LuRhIn (space group Pnma), r2SCAN structure, axes b < a < c
functional: r2SCAN + spin-orbit coupling + Boltzmann transport with a constant mean free path
remark: not checked against measurements
transverse Lorentz-force magnetoresistance Δρ/ρ (mean over three axes, B × MFP = 100 T nm): 2.6 %
transverse Lorentz-force magnetoresistance Δρ/ρ (mean over three axes, B × MFP = 1000 T nm): 63 %
orbital Δρ/ρ (B ∥ I, three-axis average, Bℓ = 100 T nm): 1.0 %
orbital Δρ/ρ (B ∥ I, three-axis average, Bℓ = 1000 T nm): 20 %

La₂Rh₇ (space group R-3m), r2SCAN-optimized geometry
functional: r2SCAN + Boltzmann transport with a constant mean free path
remark: not checked against measurements
transverse Lorentz-force magnetoresistance Δρ/ρ (mean over three axes, B × MFP = 100 T nm): 5.8 %
transverse Lorentz-force magnetoresistance Δρ/ρ (mean over three axes, B × MFP = 1000 T nm): 90 %
orbital Δρ/ρ (B ∥ I, three-axis average, Bℓ = 100 T nm): 2.9 %
orbital Δρ/ρ (B ∥ I, three-axis average, Bℓ = 1000 T nm): 32 %

Al₂CaZn₂ (space group I4/mmm), r2SCAN-optimized geometry
functional: PBEsol + Boltzmann transport with a constant mean free path
remark: not checked against measurements
transverse Lorentz-force magnetoresistance Δρ/ρ (mean over three axes, B × MFP = 100 T nm): 1.4 %
transverse Lorentz-force magnetoresistance Δρ/ρ (mean over three axes, B × MFP = 1000 T nm): 34 %
orbital Δρ/ρ (B ∥ I, three-axis average, Bℓ = 100 T nm): 0.75 %
orbital Δρ/ρ (B ∥ I, three-axis average, Bℓ = 1000 T nm): 13 %

Cs₃Cu₈Se₆ (space group C2/m), crystal structure from r²SCAN, cell edges b, c, a in order of increasing length
functional: LAK + Boltzmann transport with a constant mean free path
remark: not checked against measurements
transverse Lorentz-force magnetoresistance Δρ/ρ (mean over three axes, B × MFP = 100 T nm): 2.8 %
transverse Lorentz-force magnetoresistance Δρ/ρ (mean over three axes, B × MFP = 1000 T nm): 64 %
orbital Δρ/ρ (B ∥ I, three-axis average, Bℓ = 100 T nm): 2.7 %
orbital Δρ/ρ (B ∥ I, three-axis average, Bℓ = 1000 T nm): 50 %

Lu₃Ru (space group Pnma), DFT-r2SCAN optimised structure, c0 < a0 < b0
functional: HSE06 + Boltzmann transport with a constant mean free path
remark: not checked against measurements
transverse Lorentz-force magnetoresistance Δρ/ρ (mean over three axes, B × MFP = 100 T nm): 4.8 %
transverse Lorentz-force magnetoresistance Δρ/ρ (mean over three axes, B × MFP = 1000 T nm): 110 %
orbital Δρ/ρ (B ∥ I, three-axis average, Bℓ = 100 T nm): 2.6 %
orbital Δρ/ρ (B ∥ I, three-axis average, Bℓ = 1000 T nm): 47 %

CSi₃Y₅ (space group P6₃/mcm), r2SCAN-optimized geometry
functional: PBEsol + Boltzmann transport with a constant mean free path
remark: not checked against measurements
transverse Lorentz-force magnetoresistance Δρ/ρ (mean over three axes, B × MFP = 100 T nm): 2.8 %
transverse Lorentz-force magnetoresistance Δρ/ρ (mean over three axes, B × MFP = 1000 T nm): 48 %
orbital Δρ/ρ (B ∥ I, three-axis average, Bℓ = 100 T nm): 1.3 %
orbital Δρ/ρ (B ∥ I, three-axis average, Bℓ = 1000 T nm): 19 %

NbNiP (space group Pnma), after r2SCAN structural relaxation, unit cell with b < a < c
functional: PBEsol + Boltzmann transport with a constant mean free path
remark: not checked against measurements
transverse Lorentz-force magnetoresistance Δρ/ρ (mean over three axes, B × MFP = 100 T nm): 6.5 %
transverse Lorentz-force magnetoresistance Δρ/ρ (mean over three axes, B × MFP = 1000 T nm): 180 %
orbital Δρ/ρ (B ∥ I, three-axis average, Bℓ = 100 T nm): 3.5 %
orbital Δρ/ρ (B ∥ I, three-axis average, Bℓ = 1000 T nm): 42 %

C₇Lu₄ (space group P2₁/c), r2SCAN-relaxed structure, a < c < b
functional: PBEsol + Boltzmann transport with a constant mean free path
remark: not checked against measurements; its Fermi surface is small, so slight doping could change this greatly; it has a gap, or nearly one, in some functional, so may be no metal
transverse Lorentz-force magnetoresistance Δρ/ρ (mean over three axes, B × MFP = 100 T nm): 1.2 %
transverse Lorentz-force magnetoresistance Δρ/ρ (mean over three axes, B × MFP = 1000 T nm): 74 %
orbital Δρ/ρ (B ∥ I, three-axis average, Bℓ = 100 T nm): 0.25 %
orbital Δρ/ρ (B ∥ I, three-axis average, Bℓ = 1000 T nm): 2.4 %